Computed values

Task: estimate the r²SCAN result for ordered Mg0.8Hg0.2S [No. 160].
Answer: incompressibility 59 GPa